NbReS₄ (space group P-6m2, no. 187)
functional: PET-MAD-S 1.6 (machine-learned potential)
remark: doubtful: it includes the strain energy of another functional's geometry
heat of formation: -0.80 eV atom⁻¹

ordered PdNiGe₀.₅Si₁.₅ (space group Pm, no. 6)
functional: PBE
heat of formation: -0.46 eV atom⁻¹

PtZrTiS₆, 2D slab
functional: r²SCAN
remark: doubtful: it includes the strain energy of another functional's geometry
heat of formation: -1.17 eV atom⁻¹

LuV₄Cr₃O₁₂ (space group C2/m, no. 12)
functional: PBE+U
heat of formation: -2.50 eV atom⁻¹

MgSiAs₂ (magnesium silicon arsenide) (space group Pna2₁, no. 33)
functional: PBE
heat of formation: -0.31 eV atom⁻¹

Zn₂Ge (space group Fd-3m, no. 227)
functional: LDA
remark: doubtful: it includes the strain energy of another functional's geometry
heat of formation: 0.20 eV atom⁻¹

VSe₂ (vanadium diselenide) (space group P-3m1, no. 164)
functional: SevenNet-l3i5 (machine-learned potential)
remark: doubtful: it includes the strain energy of another functional's geometry
heat of formation: -0.64 eV atom⁻¹

Sn3Pb3SeS2Te3 (space group Cm)
functional: PET-OMat-S (machine-learned potential)
remark: doubtful: it includes the strain energy of another functional's geometry
heat of formation: -0.41 eV atom⁻¹

ZrWS₄ (space group P-6m2, no. 187)
functional: LDA
remark: doubtful: it includes the strain energy of another functional's geometry
heat of formation: -1.19 eV atom⁻¹

Al2B2N3P (space group Pmm2)
functional: rev-vdW-DF2
heat of formation: -0.24 eV atom⁻¹

ordered Ge₀.₇₅Sn₀.₂₅ (space group P-4m2, no. 115)
functional: MACE-MPA-0 (machine-learned potential)
heat of formation: 0.04 eV atom⁻¹

Fe5Co3PtNi (space group Amm2)
functional: PET-OMat-S (machine-learned potential)
heat of formation: -0.03 eV atom⁻¹